Computed values

compound	case	functional	remark	result
bilayer of PtSSe (S-Pt-Se from the bottom) midway between AbC AbC and AbC BcA stacking	anion positions in capital letters, lowest atomic plane first	HSE06-D3(BJ) on r²SCAN+rVV10 geometries	not checked against measurements	dipole potential step (upper vacuum relative to lower vacuum) 1421.3 mV
bilayer of PtSSe (S-Pt-Se from the bottom) on HfS2 in AbC BaC stacking	bottom-up stacking notation, uppercase anions, strained into a commensurate 1×1 cell	optB86b-vdW	not checked against measurements	dipole potential step (upper vacuum relative to lower vacuum) 510.4 mV; in-plane rigid-layer mode frequency 14.3 cm-1; interlayer breathing mode of rigid layers 28.1 cm-1
bilayer of GaSe-type Ga2SSe (S-Ga-Ga-Se from the bottom) on PtSe2 in AbC BccB stacking	bottom-up stacking notation, uppercase anions, strained into a commensurate 1×1 cell	optB86b-vdW	not checked against measurements	dipole potential step (upper vacuum relative to lower vacuum) 311.7 mV; in-plane rigid-layer mode frequency 13.2 cm-1; interlayer breathing mode of rigid layers 26.5 cm-1
bilayer of SnSSe (S-Sn-Se from the bottom) on SnSe2 in AbC BaC stacking	bottom-up stacking notation, uppercase anions, strained into a commensurate 1×1 cell	HSE06-D3(BJ) on r²SCAN+rVV10 geometries	not checked against measurements	dipole potential step (upper vacuum relative to lower vacuum) 248.9 mV